Calculated properties

Calculations on LaScO2 in R-3m with GGA-PBEsol yield a minimum optical phonon frequency ω_min at the Γ point (imaginary modes negative) of 134.3 cm-1.

With r2SCANh, we obtain for TaNbAsP in No. 8 a mixing enthalpy with respect to Cm Nb2AsP and Cm Ta2AsP of 0.426 meV per atom.

With LDA+SOC, we obtain for the Mg-La-Zr compound Mg6LaZr in No. 123 a density of states within about 0.2 eV of the Fermi energy of 0.609 states/eV per atom.

Calculations on zincblende InSb in No. 216 ((111) biaxial strain, ε = +3%) with r²SCAN yield a minimum optical phonon frequency ω_min at the Γ point (imaginary modes negative) of 161.1 cm-1, a directionally averaged lattice thermal conductivity κL at 300 K of 13.20 W/(m K), a 300 K lattice thermal conductivity (LTC) transverse to the c axis of 12.85 W/(m K), a lattice contribution to the c-axis thermal conductivity at 300 K of 13.91 W/(m K) and a mean κ_lat of the monoisotopic crystal at T = 300 K of 13.27 W/(m K). In experiments on unstrained InSb (F-43m), the thermal conductivity is 0.17 W/(cm K) (273 K) and the thermal conductivity is 0.18 W/(cm K) (300 K). In experiments on unstrained InSb (zincblende, F-43m), the thermal conductivity is 17 W/(m K) (298 K).